CCSD(T)//ωB97X-D3(BJ) gives the gas-phase reaction e + LuCl2 → LuCl + Cl⁺ + 2e (remark: not checked against measurements) a thermochemical threshold at 0 K of 17.24 eV. B2GP-PLYP-D3(BJ)//ωB97X-D3(BJ) gives the gas-phase dissociative ionization e⁻ + SiH2(NEt2) → SiH(NEt2)⁺ + H + 2 e⁻ (remark: not checked against measurements) a thermochemical threshold at 0 K of 9.82 eV. PBE0-D3(BJ)//ωB97X-D3(BJ) gives the gas-phase dissociative electron attachment e⁻ + Si(NEt2)2 → Si(NEt2) + NEt2⁻ (remark: not checked against measurements) a thermochemical threshold at 0 K of 2.72 eV. CCSD(T)//ωB97X-D3(BJ) predicts that dissociative electron attachment to gas-phase AsFCl2 yielding AsCl2⁻ + F (remark: not checked against measurements; a ground state's spin is unsure) has a thermochemical threshold at 0 K of 2.77 eV. r2SCAN-D4//ωB97X-D3(BJ) predicts that the gas-phase reaction e + YOBr → YO + Br⁺ + 2e (remark: not checked against measurements) has a thermochemical threshold at 0 K of 15.99 eV. r2SCAN-D4//ωB97X-D3(BJ) predicts that the gas-phase dissociative ionization e⁻ + SiOClBr → SiOBr⁺ + Cl + 2 e⁻ (remark: not checked against measurements) has a thermochemical threshold at 0 K of 13.35 eV. ωB97M-V//ωB97X-D3(BJ) predicts that the gas-phase dissociative ionization e⁻ + SnEt → Sn + C2H5⁺ + 2 e⁻ (remark: not checked against measurements; an atom's spin-orbit lowering may be too small) has a thermochemical threshold at 0 K of 10.03 eV. PBE0-D3(BJ)//ωB97X-D3(BJ) predicts that the gas-phase dissociative ionization e⁻ + Cu(acac)(NCMe) → Cu(acac)⁺ + MeCN + 2 e⁻ (NCMe: acetonitrile, acac: acetylacetonato) (remark: not checked against measurements; the double hybrid and the other functionals disagree) has a thermochemical threshold at 0 K of 8.71 eV. ωB97M-V//ωB97X-D3(BJ) gives the gas-phase dissociative ionization e⁻ + Cu(acac)(NCMe) → Cu(NCMe) + acac⁺ (rearranged) + 2 e⁻ (NCMe: acetonitrile, acac: acetylacetonato) (remark: not checked against measurements) a thermochemical threshold at 0 K of 12.42 eV. PBE0-D3(BJ)//ωB97X-D3(BJ) gives the gas-phase ion-pair formation e⁻ + ZrCl3(SMe) → ZrCl3⁺ + SMe⁻ + e⁻ (remark: not checked against measurements) a thermochemical threshold at 0 K of 9.65 eV. CCSD(T)//ωB97X-D3(BJ) gives the gas-phase reaction e + InOCl → InCl + O⁺ + 2e (remark: not checked against measurements) a thermochemical threshold at 0 K of 15.74 eV. r2SCAN-D4//ωB97X-D3(BJ) predicts that the gas-phase reaction e + IrH(CO)2 → Ir(CO)2 + H⁺ + 2e (remark: not checked against measurements; includes a large, rough spin-orbit shift) has a thermochemical threshold at 0 K of 16.51 eV.